First-principles data

Calculations on interstitial Al in amorphous La2Si2O7 (charge +2, Fermi level at mid-gap, mean over cells' lowest sites) with DD-PBE0 on r²SCAN geometries (remark: not checked against measurements; a learned potential made the glass; charge or spin leaves the guest in some cells) yield an E_sol (ref. free Al atom) of -5.23 eV.

With DFT-r2SCAN, we obtain for interstitial Be in amorphous Ta2N (relaxed from the largest voids, mean over sites) (remark: this method missed its lab check; a learned potential made the glass; the glass settled further at some sites; single hops understate the barrier to diffusion) a lowest hopping barrier (single jump) of 1.10 eV and a solution energy at the easiest hop's saddle against bulk Be of 0.88 eV.

Calculations on the reaction Al-O + CH3OH → Al-OCH3 + H-O of one molecule with one Al-O bond in Al2O3 in non-crystalline form (at one 1.81 Å bond picked as typical, with the attacked Al bonded to 4 O, and the leaving O to 4 Al at angles of 105°, 106° and 109° to the bond) with r²SCAN+rVV10 (remark: a learned potential made the glass; other bonds change too; includes a lasting rearrangement of the glass) yield a ZPVE contribution to the reactant-complex energy (w.r.t. the infinitely separated molecule and glass) of 0.19 eV and a ΔZPE of reaction (vs. free molecule + bare glass) of 0.21 eV.

With DFT-r2SCAN, we obtain for an In atom (bonded to 5 O; 2.32 Å from the defect) at an O vacancy (charge +2; the missing O was bonded to 4 In; nearest metals In at 2.0 Å, In at 2.2 Å, In at 2.3 Å, In at 3.0 Å and Ga at 3.2 Å) in amorphous In-Ga mixed oxide with a molar In-to-Ga ratio of 3:1 (remark: not checked against measurements; a learned potential made the glass; without the cell's charged background, about 0.2 eV higher per unit of positive charge; with the core hole its sign may differ) an initial-state indium 1s core-electron binding energy minus its mean value in the film without defects of 0.19 eV and an In 1s binding energy shift in the initial-state approximation, relative to the same atom without the defect of -0.05 eV.

With PBEsol ΔSCF on r²SCAN+rVV10 geometries, we obtain for an O atom (bonded to H and C, and to Ru of the surface) of intact adsorbed EtOH on bare Ru(0001) slab (coverage 0.99 per nm²) an O 1s binding energy (referenced to the Fermi level, calibrated to one measured line) of 532.86 eV.

With r²SCAN+rVV10, we obtain for a freestanding (010)-oriented antipolar Pbca ZrO2 thin film with a thickness of 6 cation layers (indexed on a 10.1 × 5.3 × 5.1 Å cell, at -1.5% biaxial strain, bare) (remark: not checked against measurements) an average bond distance in metal layer 1 counting inward from the surface (mean of top and bottom) of 2.067 Å, an average bond distance in metal layer 2 counting inward from the surface (mean of top and bottom) of 2.133 Å and an average bond distance in metal layer 3 counting inward from the surface (mean of top and bottom) of 2.140 Å.

With PBEsol on HSE06 geometries, we obtain for a Ge-site vacancy in rutile germanium dioxide [P4_2/mnm, no. 136] (charge -1, spin 1/2, about Cs symmetry, nucleus: O with 2 Ge at 1.76 to 1.77 Å, 2.24 Å from the atom with the most spin, mean of 2 alike) (remark: the state is in doubt) an isotropic ¹⁷O HFCC of -51.4 MHz, a ¹⁷O anisotropic HFCC A_aniso (A∥ = A_iso + 2A_aniso) of -10.4 MHz, an e²qQ/h for ¹⁷O of -6.34 MHz and a Voronoi atomic spin population ρ of 0.066 electrons.

Calculations on gaseous W(NtBu)(NMe2) (name: (tert-butylimido)(dimethylamido)tungsten) with ωB97M-V//ωB97X-D3(BJ) (remark: a ground state's spin is unsure; spin-contaminated) yield a W(5d) character of the hole left by vertical ionisation of 63 %, a N(2p) character of the hole left by vertical ionisation of 27 %, a H(1s) character of the hole left by vertical ionisation of 4 %, a contribution from outside the free atoms' occupied shells to the orbital emptied by vertical ionisation of 5 % and a root-mean-square radius of the orbital emptied on vertical ionisation of 1.8 Å.

With rev-vdW-DF2//r²SCAN+rVV10, we obtain for the reaction SiH2Cl2(g) → SiH2Cl* + Cl* (dissociative adsorption; SiH2Cl goes to the C atom and Cl to the Si atom) at an atom of a step's edge and a top atom bonded to it (bare Si and bare C) on 4H-polytype SiC, (000-1) surface with bilayer steps, remaining dangling bonds terminated by H (2.62 nm² cell) (remark: not checked against measurements) an adsorption energy before reaction (negative if bound) of -0.47 eV and a ΔE_rxn from the separated reactants to the product of -3.19 eV.

With DFT-r2SCAN, we obtain for an O atom (bonded to 3 In; 3.33 Å from the defect) at interstitial H (charge +1; as a hydroxyl; nearest metals In at 2.6 Å, In at 2.7 Å, Ga at 2.9 Å, In at 3.0 Å and Ga at 3.1 Å) in amorphous indium gallium zinc oxide with an atomic ratio of In:Ga:Zn = 3:1:2 (remark: such values missed their lab check; a learned potential made the glass) a ¹⁷O quadrupolar coupling constant C_Q of 6.18 MHz and a quadrupolar asymmetry parameter ηQ of 0.42.

With r²SCAN+rVV10, we obtain for the reaction Hf(CH3)4* → Hf vacancy + Hf(CH3)4(g) at a top Hf atom (originally bonded to 4 O and 3 Cl) on Cl-terminated m-HfO2(-111) (9.2 Cl nm⁻²) (1.31 nm² cell) (remark: not checked against measurements; includes the strain of a crowded layer; may include a rearrangement of the surface) a desorption energy of the volatile etch product of 1.52 eV.

With PW6B95-D3(BJ)//ωB97X-D3(BJ), we obtain for the gas-phase protolysis Rh(acac)(cod) + CH3OH → Rh(CH3O)(cod) + Hacac (Hacac: acetylacetone (enol), acac: acetylacetonate, cod: 1,5-cyclooctadiene) (remark: the same calculation in ωB97M-V missed its lab check on transition metals' reaction enthalpies) an enthalpy of reaction at 298 K of 127.9 kJ mol⁻¹.

With PBE0-D3(BJ)//ωB97X-D3(BJ), we obtain for the gas-phase dissociative electron attachment e⁻ + Si(CF3)F → Si(CF3) + F⁻ (remark: not checked against measurements) a thermochemical onset at 0 K of 2.82 eV.

With harmonic transition-state theory on r²SCAN+rVV10//rev-vdW-DF2, we obtain for the dissociation step Mo(NH2)Cl4(ad) → MoCl4(ad) + NH2(ad) on β-Mo2N(001) with mixed Mo/N termination (remark: the same calculation in rev-vdW-DF2 missed its lab check on barriers; may include the slab's own magnetism) a log₁₀ of the forward rate constant kf (s⁻¹) at 200 °C of 1.2, a log₁₀ of the forward rate constant kf (s⁻¹) at 300 °C of 3.3, a log₁₀ of the forward rate constant kf (s⁻¹) at 400 °C of 4.7 and a log10 of the reverse reaction rate per site in s⁻¹ at unit coverages and 300 °C of -0.3.

Calculations on hydrogen ingress at the (110) face of rhodium (1.6 H atoms/nm², from its most stable site on the surface to that up to 2.15 Å deep, no tunneling) with r²SCAN+rVV10 + harmonic transition-state theory on rescaled rev-vdW-DF2 geometries and vibrations yield a decadic logarithm of the 200 °C rate coefficient in s⁻¹ of 4.6, a decadic logarithm of the 300 °C rate coefficient in s⁻¹ of 6.0 and a decadic logarithm of the 400 °C rate coefficient in s⁻¹ of 7.0.

With optB88-vdW//r²SCAN+rVV10, we obtain for an inhibitor layer of (dimethylamino)trimethylsilane (bound by SiMe3(NMe2) → SiC5H14N* + ½ H2) on Co(0001) (clean surface) (1.47 nm² cell) (remark: r2SCAN+rVV10 missed its lab check on layers' densities and losses) a ΔE_rxn per added molecule, 0 → 0.7 nm⁻² of -0.64 eV, a ΔE_rxn per added molecule, 0.7 → 1.4 nm⁻² of -0.53 eV, a ΔE_rxn per added molecule, 1.4 → 2 nm⁻² of -0.49 eV and a ΔE_rxn per added molecule, 2 → 2.7 nm⁻² of 0.38 eV.

Calculations on CH2CCHCCH* on NiSi(010) (Ni/Si termination, cell with b < a < c) with detailed balance with unit sticking on optB88-vdW//rev-vdW-DF2 (remark: the same calculation in rev-vdW-DF2 missed its lab check on binding energies) yield a log10(kd/s⁻¹) for desorption at 200 °C of -24.1, a log10(kd/s⁻¹) for desorption at 300 °C of -16.2 and a log10(kd/s⁻¹) for desorption at 400 °C of -10.7.

Calculations on wurtzite AlN with La on 16.7% of the cation sites, with the dopants filling whole columns along c (stress-free, Al40La8N48 cell) with r²SCAN+rVV10 (remark: this method missed its lab check) yield a square of the thickness-mode electromechanical coupling factor kt of 2.0 %.

Calculations on the gas-phase dissociative ionization e⁻ + FeCp(CO) → FeCp⁺ + CO + 2 e⁻ with r²SCAN-D4//ωB97X-D3(BJ) (remark: not checked against measurements) yield a thermochemical onset at 0 K of 8.97 eV.

With PBEsol on r²SCAN+rVV10 geometries, we obtain for (Al, Ta) co-doped rutile TiO2 with 1 Al and 1 Ta on Ti sites in 8 formula units (lowest arrangement found, (101) film clamped to the lattice of SnO2, space group P1, the ideal rutile cell's axes) (remark: not checked against measurements; for one orientation of the dopants) an avg. Ti Born effective charge (BEC, aa component) of 5.19 e, an average Born dynamical charge of Ti along b of 5.16 e, a mean Z*cc(Ti) of 6.77 e, an avg. Al Born effective charge (BEC, aa component) of 3.49 e, an average Born dynamical charge of Al along b of 3.66 e and a mean Z*cc(Al) of 4.29 e.

With r²SCAN+rVV10//rev-vdW-DF2, we obtain for titanium disilicide(111) [Fddd, no. 70] (outer planes as cut: Si/Si/Si/Ti at depths of 0.0/0.3/1.2/1.5 Å, axes: 4.8 × 8.3 × 8.5 Å) (remark: not checked against measurements) an electron work function of 5.0 eV. In the lab, TiSi2 (Fddd) shows a work function of 4.1 eV.

With RPBE ΔSCF on r²SCAN+rVV10 geometries, we obtain for a Ta atom (bonded to 5 N) of intact adsorbed Ta(NMe2)5 on 0.25 ML O(fcc)/Ir(111)-(2×2) (coverage 0.98 per nm²) (remark: not checked against measurements; at best metastable, as a reacted form is lower; less sure for a transition metal in a compound) a core-level Ta 4f7/2 binding-energy shift (relative to Ta bonded to 5 N in gaseous Ta(NMe2)5, after adding the adsorbate-free surface's work function) of 0.62 eV.

With r²SCAN+rVV10, we obtain for Rh_5 on Si(111) terminated with 1 ML CH3, counted as one CH3 per top Si atom (lowest form found, unreacted with the surface) (remark: this method missed its lab check; may include a change of the surface itself; an atom lies within the surface; includes the cost of raising sunken adatoms to the surface; rests on an intact structure that is metastable against reacting with the surface) a reaction energy for cluster(N) → cluster(N−1) + isolated adatom, all adsorbed of 0.28 eV.

Calculations on gaseous Ta(SH) (name: (sulfanyl)tantalum) with ωB97X-D3(BJ) (remark: a ground state's spin is unsure) yield a Hirshfeld partial charge on tantalum of 0.13 e, a net Hirshfeld charge on the hydrosulfide ligand of -0.13 e, a Hirshfeld spin population on the Ta atom of 1.92 and a Hirshfeld spin population on the sulfanyl ligand of 0.08.